Computed values

r2SCAN meta-GGA run on rhombohedral yttrium oxyfluoride (space group R-3m, no. 166), substitutional Au on the Y site (AuY) (remark: this charge state isn't settled) finished: net atomic charge of Au from Bader analysis, defect charge state +4 = 1.50 e, net atomic charge of Au from Bader analysis, defect charge state +3 = 1.49 e, net atomic charge of Au from Bader analysis, defect charge state +1 = 1.21 e
r2SCAN meta-GGA run on α-AlF3 (space group R-3c), interstitial Au finished: net atomic charge of Au from Bader analysis, defect charge state +2 = 1.28 e, net atomic charge of Au from Bader analysis, defect charge state +1 = 0.70 e, net atomic charge of Au from Bader analysis, defect charge state 0 = 0.07 e